Simulation summary

compound	space group	case	theory	result
InSbO4	Cmcm	-	HSE06	Debye temperature from elastic constants 316.9 K
magnesium copper zinc selenide MgCuZn<sub>2</sub>Se<sub>4</sub>	I-42m	uniaxial [100] strain of +2%	PBEsol+DMFT	largest local d moment surviving at long times in the paramagnet 0.048 μB; instantaneous d-shell moment (maximum over sites) 0.414 μB; quasiparticle mass enhancement 1.016
InGa2B2Bi5	R3m	-	r²SCAN	volume per atom 28.7 Å3/atom
nickel zinc chloride NiZnCl<sub>6</sub>	R-3	-	optB88-vdW	heat of formation -0.89 eV/atom